DFT results

amorphous In-Zn oxide (In:Zn = 1:5), O atom (bonded to 1 In and 3 Zn; to 4 Zn without the defect; 3.87 Å from the defect) at interstitial H (charge -1; as a hydroxyl; nearest metals In at 2.3 Å, Zn at 2.4 Å, Zn at 2.5 Å, Zn at 2.5 Å and Zn at 2.6 Å) by DFT-r2SCAN (remark: such values missed their lab check; a learned potential made the glass; metals trap two of the electrons, and in HSE06 such forms are almost never as stable as charge +1) -> electric quadrupole coupling constant C_Q of the O-17 nucleus -1.82 MHz, EFG asymmetry parameter η 0.81
OH-terminated amorphous Al<sub>2</sub>O<sub>3</sub> (7.2 OH nm⁻²), reaction [CH3O3S]* + MoCl5 → Cl* + [CH3O3S]MoCl4 at a full inhibitor layer of methanesulfonic acid (bound by MeSO3H + OH* → CH3SO3* + H2O; 3.6 per nm²), less one molecule per cell,, 1.11 nm² supercell, gas pressure 10 Pa by transition-state theory on optB88-vdW//r2SCAN+rVV10 (remark: not checked against measurements; from a constrained structure, not a true saddle; in the adsorbed product the ligand only bridges to the surface; one patch of a glass that a learned potential made; the slab has a lower form; with estimated vibrations) -> log10(r<sub>net</sub> / s⁻¹) per site at 250 °C, competing reactions neglected -1.0, log10(r<sub>net</sub> / s⁻¹) per site at 400 °C, competing reactions neglected 0.4, log10(r<sub>net</sub> / s⁻¹) per site at 550 °C, competing reactions neglected 1.0
methylated amorphous SiO2 (a model of SiOCH), with 2.8 Si-CH3 and 1.4 OH per nm², reaction O-H* + MoF6 → O-MoF5* + HF, 1.45 nm² cell by optB88-vdW//r2SCAN+rVV10 (remark: r2SCAN+rVV10 missed its lab check on barriers; one patch of a glass that a learned potential made; the slab may have a lower form) -> activation energy E<sub>a</sub> referenced to the adsorbed state 0.98 eV, ΔE<sub>TS</sub> (vs. separated reactants) 0.35 eV
amorphous InGaZnO<sub>4</sub> generated with a cooling rate of 270 K/ps, O atom (neighbours Ga at 1.93 Å (which has 4 O), Ga at 2.00 Å (6 O), In at 2.23 Å (5 O), In at 2.55 Å (5 O); 2.48 Å from the defect) at an O vacancy (charge 0; the missing O was bonded to 1 In, 1 Ga and 2 Zn; nearest metals Zn at 1.8 Å, Ga at 1.9 Å, In at 2.0 Å, Zn at 2.5 Å and Zn at 3.7 Å), spectrum broadened by 1 eV, photon energies calibrated using the experimental ZnO peak by r2SCAN with a full core hole (remark: not checked against measurements; a learned potential made the glass) -> maximum cross-section σ<sub>max</sub> of the 1st of 3 O K-edge absorption peaks 0.70 Mb, maximum cross-section σ<sub>max</sub> of O K-edge absorption peak 2 of 3 0.84 Mb, O K-edge absorption cross section at the 3rd of 3 peaks 0.77 Mb
one H2O molecule on free-standing monolayer 1H-MoS2 with one S vacancy in the upper face by RPBE-D3(0) on r2SCAN+rVV10 geometries (remark: r2SCAN+rVV10 missed its lab check on the few such cases measured) -> adsorption energy (in its physisorption well on the upper side, negative if bound) -0.225 eV
red copper oxide (Pn-3m, no. 224), H<sub>i</sub> center, charge state +1 by DFT-r2SCAN -> net atomic charge from Bader analysis for one O atom 3.1 Å from the center of the defect -1.10 e, net atomic charge from Bader analysis for one Cu atom 3.1 Å from the center of the defect 0.56 e, average Bader charge of 2 Cu atoms 3.2 Å from the defect center 0.55 e, average Bader charge of 2 Cu atoms 3.5 Å from the defect center 0.56 e, net atomic charge from Bader analysis for one Cu atom 3.9 Å from the center of the defect 0.55 e, net atomic charge from Bader analysis for one Cu atom 4.9 Å from the center of the defect 0.55 e
pristine (100) surface of TiN, reaction [C4H9S]* + TiCl4 → Cl* + [C4H9S]TiCl3 at a full inhibitor layer of butanethiol (bound by BuSH → C4H9S* + ½ H2; 5.6 per nm²), less one molecule per cell,, 1.78 nm² supercell, gas pressure 10 Pa by transition-state theory on optB88-vdW//r2SCAN+rVV10 (remark: not checked against measurements; from a constrained structure, not a true saddle; the reference layer relaxed to a lower form; with estimated vibrations) -> log10 of the reaction probability at 250 °C -11.6
Ce-doped polar orthorhombic HfO<sub>2</sub> (Pca2₁) with Ce on 12.5% of cation sites, (001) film, equibiaxial strain +2%, one SQS realization, cell contents Hf<sub>28</sub>Ce<sub>4</sub>O<sub>64</sub> by HSE06 on r2SCAN+rVV10 geometries (remark: not checked against measurements) -> calculated E<sub>g</sub> (counting any defect levels) 3.74 eV
the gas-phase ligand exchange Ir(MeCp)(chd) + AlCl3 → Ir(chd)Cl + Al(MeCp)Cl2, chd: 1,3-cyclohexadiene by r2SCAN-D4//ωB97X-D3(BJ) (remark: not checked against measurements) -> enthalpy of the singlet transition state for step 1 of 2 relative to the separated reactants at 298 K 2.2 kJ mol⁻¹
gas-phase reaction SiMe3(OMe) + HF → SiMe3F + MeOH by transition-state theory on ωB97M(2)//PBE0-D3(BJ) (remark: not checked against measurements; the barrier from the reactants' complex may be much higher) -> log10(k′/s⁻¹), with k′ the pseudo-first-order rate constant at 100 Pa co-reactant and 200 °C -5.8, log10(k′/s⁻¹), with k′ the pseudo-first-order rate constant at 100 Pa co-reactant and 300 °C -4.4, log10(k′/s⁻¹), with k′ the pseudo-first-order rate constant at 100 Pa co-reactant and 400 °C -3.4
[Cu(C<sub>4</sub>H<sub>3</sub>O<sub>6</sub>)(H<sub>2</sub>O)<sub>3</sub>]- in aqueous media, square pyramidal, doublet, ligand bound by 1 alcohol O and 1 carboxyl O, protonated at alcohol O; ligand, in any protonation state: L-tartrate by ωB97M-V/SMD//B3LYP-D4 with no outer waters -> Cu partial atomic charge (IAO) 1.38 e, intrinsic atomic orbital charge on the L-tartrate ligand -2.52 e, average H2O ligand charge (IAO) 0.05 e, most positive H atomic charge (IAO) 0.439 e, spin population at the Cu center 0.72
hydroxylated monoclinic ZrO2(-111), with 4.5 bridging OH per nm², reaction O-H* + MoCl5 → O-MoCl4* + HCl at a full inhibitor layer of butanethiol (bound by BuSH + OH* → C4H9S* + H2O; 3.0 per nm²), less one molecule per cell,, 1.33 nm² cell, gas at 10 Pa by transition-state theory on r2SCAN+rVV10 (remark: not checked against measurements; from a constrained structure, not a true saddle; the true top may be higher; with estimated vibrations) -> log10 of the pre-exponential factor for the reaction from the adsorbed state in s⁻¹ at 400 °C 13.6, base-10 logarithm of the unimolecular rate constant from the adsorbed state in s⁻¹ at 400 °C 1.5